DFT results

Compound; Symmetry; System; Functional; Remark; Result
HfSi₂GeSe₈; #35; -; DFT-HSE06; doubtful: it includes the strain energy of another functional's geometry; heat of formation -0.30 eV/atom
Lu₂Zr₂O₇; #12; -; r2SCAN+rVV10; doubtful: it includes the strain energy of another functional's geometry; heat of formation -3.76 eV/atom
PbTi2O5; Pmmn; at 3 GPa; evGW0@PBEsol; -; theoretical E_gap 4.44 eV
MgCd₂AsClI₂; #6; with the lattice vectors of MgZn₂AsClI₂; DD-r2SCANH+SOC; -; theoretical E_gap 2.31 eV